{"compound": "gaseous AlCl3(C2H4)", "system": "name: trichloro(ethylene)aluminium", "method": "CCSD(T)//ωB97X-D3(BJ)", "remark": "not checked against measurements", "vertical ionization energy [eV]": 11.40, "vertical electron affinity [eV]": -0.01, "adiabatic electron affinity [eV]": 1.82, "anion vertical detachment energy [eV]": 3.07}
{"compound": "gas-phase insertion reaction of SiH2 with SnCl4 giving Sn(SiH2Cl)Cl3", "method": "CCSD(T)//ωB97X-D3(BJ)", "reaction enthalpy at 298 K [kJ/mol]": -267.6}
{"compound": "orthorhombic antipolar ZrO2 (space group No. 61, Pbca) containing ytterbium on 12.5% of its cation sites and charge-balancing oxygen vacancies on 3.12% of its O sites", "system": "σ = 0, single SQS configuration, Zr28Yb4O62", "method": "HSE06 on r2SCAN+rVV10 geometries", "remark": "not checked against measurements", "energy relative to the polar Pca21 phase [meV per formula unit]": -7.1}
{"compound": "O vacancy near where SiO2 meets the (11-20) face of 4H-SiC", "system": "at a depth of 3.0 Å in amorphous SiO2 from interface 2, 2-fold coordinated by Si", "method": "HSE06", "remark": "one site in one model; this method missed its lab check", "effective correlation energy U (charge +1) [eV]": -1.19}
{"compound": "the gas-phase reaction SiCl(CH3)3 + cyclo[CH2SiH2CH2SiH2] → Si(CH3)3(CH2SiH2CH2SiH2Cl)", "system": "second reactant: a molecular model of a carbosilane ring of two Si; surface modeled: a low-k organosilicate", "method": "r2SCAN-D4//ωB97X-D3(BJ)", "remark": "not checked against measurements", "reaction enthalpy at 298 K [kJ/mol]": -74.6}
{"compound": "sinoite (N2OSi2)", "system": "antimony atom occupying a silicon lattice site (SbSi)", "method": "DD-RSH-CAM", "remark": "a charge may not be stable; this method missed its lab check on levels", "emission width at 300 K (hole capture at charge 0) [eV]": 0.91}
{"compound": "reaction TiBr4* + SiCl3* → TiBr3* + SiBrCl3* on Si-terminated TiSi(210) (axes b < c < a)", "method": "RPBE//rev-vdW-DF2", "remark": "close to its periodic image, so may depend on the cell's size; a lower path, on which other bonds change too, may exist; the barrier may be too low, as DFT didn't follow the whole path", "activation barrier from the separately adsorbed reactants [eV]": 2.07}
{"compound": "Si(100)-(2×1), with one F on each dimer atom", "system": "etch step (*Si)2(*SiF)GeF + HF(g) → (*Si)(*SiF)GeF2 + *SiH (HF breaking the Ge-Si back bond; Ge in place of the reacting Si atom), 1.18 nm² cell", "method": "transition-state theory on ωB97M-V//r2SCAN+rVV10 with a CCSD(T) cluster correction", "remark": "r2SCAN+rVV10 missed its lab check on barriers", "log10 of the rate of crossing the barrier in s⁻¹ (from the gas at 1 Torr, per free site, 25 °C)": -24.4, "log10 of the rate of crossing the barrier in s⁻¹ (from the gas at 1 Torr, per free site, 250 °C)": -12.7, "log10 of the rate of crossing the barrier in s⁻¹ (from the gas at 1 Torr, per free site, 600 °C)": -6.3, "log10 of the rate constant of crossing the barrier in s⁻¹ (from the adsorbed state, 25 °C)": -22.3, "log10 of the rate constant of crossing the barrier in s⁻¹ (from the adsorbed state, 250 °C)": -7.2, "log10 of the rate constant of crossing the barrier in s⁻¹ (from the adsorbed state, 600 °C)": 0.8}